Computed values

According to N12, Na2CdSiSe4 [I-42m] has a direction-averaged hole mass m_h (harmonic mean) of 0.964 m₀, a Voigt–Reuss–Hill shear modulus of 12.87 GPa, a Young's modulus (Voigt–Reuss–Hill average) of 33.52 GPa, a C11 of 36.68 GPa and a C12 of 24.92 GPa.